1. alpha-MgSO4, (112) face: DFT (r2SCAN) VBM depth below vacuum 8.31 eV
2. LiMn2(PO4)2·2H2O (space group P1): r²SCAN+U formation energy from the elements -2.02 eV/atom
3. WZrN2 (space group Pnma): DFT (r2SCAN) formation energy from the elements -1.19 eV/atom
4. TlAlC2O6 (space group R-3), (0001) face: DFT (r2SCAN) VBM depth below vacuum 6.02 eV
5. Mo2V4O13 (space group C2/m): r²SCAN+U modulus of rigidity (G) 57 GPa, Young's modulus 153 GPa
6. VHg2O4 (space group P2_1/c): r²SCAN+U atomic volume 15.6 Å³/atom
7. GaCo3Fe2 (space group P-3m1): DFT (r2SCAN) magnetisation μ_0M computed with the r²SCAN functional 1.70 T
8. Na2H5B (space group R3m): hybrid DFT (HSE06) theoretical smallest valence-to-conduction band separation at the same k-point 4.79 eV
9. Bi2SrO6 (space group P-31m), temperature: 300: Boltzmann equation in PET-MAD, on a structure that the potential relaxed and DFT didn't relative weight of the Wigner coherence term in κ_lat at 300 K (BTE with an ML interatomic potential) 2.49 %, fraction of the scattering of heat-carrying phonons arising from four-phonon (4ph) processes at 300 K in a Boltzmann transport calculation with a machine learning interatomic potential (MLIP) 5.7 %, mean free path above which phonons carry half of the heat at 300 K (Boltzmann transport, machine-learned potential) 40.3 nm, lattice thermal conductivity κ_a at 300 K (Boltzmann transport, ML potential) 7.65 W/m·K, lattice thermal conductivity along the b axis at 300 K from the Boltzmann transport equation with a machine-learning potential 7.65 W/m·K, lattice thermal conductivity κ_L in the c direction at 300 K from the phonon BTE with a machine learning interatomic potential 3.91 W/m·K
10. CaAl2Si2-type Cd2BaAs2: r²SCAN+rVV10 magnetic moment per atom 0.00 μ_B/atom
11. Al4Mn (space group I4/m), double counting: fixed, kelvin: 600: r²SCAN+DMFT at 600 K with a fixed double counting, paramagnetic band gap of the paramagnetic state from DMFT 0.0 eV, highest DMFT-calculated instantaneous local moment along the quantization axis 2.32 μB
12. ZnSe: DFT (r2SCAN) mass per unit volume 5.27 g cm⁻³, cohesive energy per atom 2.85 eV/atom [measured: density = 5.27 g/cm³ (zincblende), cohesive energy = 2.7 eV per atom (zincblende)]